Simulation summary

We ran r2SCAN with HSE06 band edges on a La/SiGe(110) Schottky junction and found that its electron Schottky barrier is 0.754 eV and its hole Schottky barrier is 0.280 eV.
When P63/mmc La(0001) on P63mc ZnO(0001)A is calculated with r2SCAN+rVV10 with HSE06 band edges (remark: this method failed a lab check: a barrier's change between two metals on one substrate), the electron Schottky barrier is 0.305 eV and the hole Schottky barrier is 2.22 eV.
We ran r2SCAN+rVV10 with HSE06 band edges on P42/mnm RuO2(100) on P2/c YTaO4(010) (remark: this method failed a lab check: a barrier's change between two metals on one substrate) and found that its electron Schottky barrier is 3.00 eV and its hole Schottky barrier is 2.63 eV.
When a film of Pnma Cr3C2(001) on F-43m CuI(110) is calculated with r2SCAN+rVV10 with HSE06 band edges (remark: this method failed a lab check: a barrier's change between two metals on one substrate), the electron Schottky barrier is 0.974 eV and the hole Schottky barrier is 1.58 eV.
When NiSi on InGaAs2(110) is calculated with r2SCAN with HSE06 band edges (remark: this method failed a lab check: a barrier's change between two contacts on one III–V crystal; this method failed a lab check: a barrier's change between two nitrides or other such compounds on Si or Ge), the electron Schottky barrier is -0.156 eV and the hole Schottky barrier is 0.674 eV.
When Mo on AlSb(110) is calculated with r2SCAN with HSE06 band edges (remark: this method failed a lab check: a barrier's change between two contacts on one III–V crystal; this method failed a lab check: a barrier's change between two nitrides or other such compounds on Si or Ge), the electron Schottky barrier is 0.748 eV and the hole Schottky barrier is 0.823 eV.
We ran r2SCAN+rVV10 with HSE06 band edges on Fddd TiGe2(010) on R-3m Ba3V2O8(0001) (remark: this method failed a lab check: a barrier's change between two metals on one substrate) and found that its electron Schottky barrier is 3.35 eV and its hole Schottky barrier is 1.99 eV.
We ran r2SCAN+rVV10 with HSE06 band edges on a film of Pmmn Ag3Sn(100) on Pmc21 AlGaN2(010) [wurtzite (10-10)] (remark: this method failed a lab check: a barrier's change between two metals on one substrate) and found that its electron Schottky barrier is 2.14 eV and its hole Schottky barrier is 2.25 eV.
We ran r2SCAN+rVV10 with HSE06 band edges on the Pb(111)–1L Sb2Te3 interface (remark: this method failed a lab check: a barrier's change between two contacts, against spectra) and found that its electron Schottky barrier is -0.241 eV and its hole Schottky barrier is 0.975 eV.
When I4/mmm Gd2BiO2(101) on P-1 In4Sn3O12(001) is calculated with r2SCAN+rVV10 with HSE06 band edges (remark: this method failed a lab check: a barrier's change between two metals on one substrate; 4f levels left out), the electron Schottky barrier is -0.321 eV and the hole Schottky barrier is 3.10 eV.
When a film of I4/mmm In(101) on I4/mmm Ba2ZnN2(110) is calculated with r2SCAN+rVV10 with HSE06 band edges (remark: this method failed a lab check: a barrier's change between two metals on one substrate), the electron Schottky barrier is 0.00358 eV and the hole Schottky barrier is 1.18 eV.
When Rh(001) on ThO2(110) (fluorite structure) is calculated with r2SCAN+rVV10 with HSE06 band edges, the electron Schottky barrier is 3.11 eV.
When Pm-3m LuMg(110) on C2/m SrBi2O4(100) is calculated with r2SCAN+rVV10 with HSE06 band edges (remark: this method failed a lab check: a barrier's change between two metals on one substrate), the electron Schottky barrier is 0.560 eV and the hole Schottky barrier is 2.97 eV.
We ran r2SCAN+rVV10 with HSE06 band edges on a film of I4/mmm In(101) on Pnma SrSnO3(001) (remark: this method failed a lab check: a barrier's change between two metals on one substrate) and found that its electron Schottky barrier is 0.452 eV and its hole Schottky barrier is 3.12 eV.
When a film of Fm-3m Au(111) on P-3m1 MgBr2(0001) is calculated with r2SCAN+rVV10 with HSE06 band edges (remark: this method failed a lab check: a barrier's change between two metals on one substrate), the electron Schottky barrier is 2.21 eV and the hole Schottky barrier is 3.25 eV.
We ran r2SCAN+rVV10 with HSE06 band edges on the Re(0001)/ZnO(10−10) (wurtzite type) interface and found that its electron Schottky barrier is -0.0396 eV.
When a film of Fm-3m Ni(111) on R-3c Ga2O3(0001) is calculated with r2SCAN+rVV10 with HSE06 band edges (remark: this method failed a lab check: a barrier's change between two metals on one substrate), the electron Schottky barrier is 1.62 eV and the hole Schottky barrier is 3.01 eV. Experimentally, Ni on Ga2O3 (β) has a Schottky barrier for electrons of 1.1 eV (2.8e+17 carriers per cm³, n-type, H3PO4 etched, ideality factor 1.05, I-V and C-V).
When P213 PtAl(110) on F-43m BAs(110) is calculated with r2SCAN+rVV10 with HSE06 band edges (remark: this method failed a lab check: a barrier's change between two metals on one substrate), the electron Schottky barrier is 1.66 eV and the hole Schottky barrier is 0.0981 eV.
We ran r2SCAN+rVV10 with HSE06 band edges on a film of Fm-3m Au(110) on Cmcm Sr2Ta2O7(010) (remark: this method failed a lab check: a barrier's change between two metals on one substrate) and found that its electron Schottky barrier is 1.26 eV and its hole Schottky barrier is 3.09 eV.
We ran r2SCAN+rVV10 with HSE06 band edges on a film of Fd-3m SrPd2(110) on R-3c LaAlO3(10-14) (remark: this method failed a lab check: a barrier's change between two metals on one substrate) and found that its electron Schottky barrier is 1.92 eV and its hole Schottky barrier is 3.32 eV.
When a film of P42/mnm IrO2(101) on Fm-3m Li2Te(111), fit 4 is calculated with r2SCAN+rVV10 with HSE06 band edges (remark: this method failed a lab check: a barrier's change between two metals on one substrate), the electron Schottky barrier is 2.63 eV and the hole Schottky barrier is 0.287 eV.
When the Fe(110)/ZrSiO4(100) (zircon type) interface is calculated with r2SCAN+rVV10 with HSE06 band edges, the electron Schottky barrier is 1.93 eV.
When the La2Si2O7–GaN interface is calculated with r2SCAN with hybrid band edges (remark: a learned potential made the glass; this method failed a lab check: barrier for electrons), the CBM of La2Si2O7 relative to GaN is 2.63 eV.
When a film of I4/mmm Hf3Te2(001) on F-43m AlAs(100) is calculated with r2SCAN+rVV10 with HSE06 band edges (remark: this method failed a lab check: a barrier's change between two metals on one substrate), the electron Schottky barrier is 1.07 eV and the hole Schottky barrier is 0.906 eV.
When a Bi/InGaAs2(110) Schottky junction is calculated with r2SCAN with HSE06 band edges (remark: this method failed a lab check: a barrier's change between two contacts on one III–V crystal; this method failed a lab check: a barrier's change between two nitrides or other such compounds on Si or Ge), the electron Schottky barrier is 0.0184 eV and the hole Schottky barrier is 0.501 eV.
We ran r2SCAN+rVV10 with HSE06 band edges on the Ir(001)/HfO2(−111) (baddeleyite structure) interface and found that its electron Schottky barrier is 2.69 eV.
We ran r2SCAN+rVV10 with HSE06 band edges on the Ca2N–1L MoSSe (Se side down) interface (remark: this method failed a lab check: a barrier's change between two contacts, against spectra) and found that its electron Schottky barrier is 0.415 eV and its hole Schottky barrier is 1.53 eV.
We ran r2SCAN+rVV10 with HSE06 band edges on Pbam Y4C5(110) on Cmcm CaSO4(010) (remark: this method failed a lab check: a barrier's change between two metals on one substrate) and found that its electron Schottky barrier is 2.54 eV and its hole Schottky barrier is 5.67 eV.
We ran r2SCAN with HSE06 band edges on an Er/Si(110) Schottky junction (remark: 4f levels left out) and found that its electron Schottky barrier is 0.433 eV and its hole Schottky barrier is 0.686 eV. In the lab, Er on Si shows a Schottky barrier for electrons of 0.39 eV (n-type; contact is a silicide of the listed metal) and a Schottky barrier for holes of 0.68 eV (p-type Si).
When a film of Im-3m Na(110) on P2/c Lu2WO6(001) is calculated with r2SCAN+rVV10 with HSE06 band edges (remark: this method failed a lab check: a barrier's change between two metals on one substrate), the electron Schottky barrier is 0.403 eV and the hole Schottky barrier is 4.34 eV.
When a film of I4/mmm WSi2(110) on P-4m2 Si3Ge(110) [diamond structure (100)] is calculated with r2SCAN+rVV10 with HSE06 band edges (remark: this method failed a lab check: a barrier's change between two metals on one substrate), the electron Schottky barrier is 0.400 eV and the hole Schottky barrier is 0.425 eV.
When a film of Fm-3m Al(100) on P4/nmm SrHBr(001) is calculated with r2SCAN+rVV10 with HSE06 band edges (remark: this method failed a lab check: a barrier's change between two metals on one substrate), the electron Schottky barrier is 2.03 eV and the hole Schottky barrier is 2.75 eV.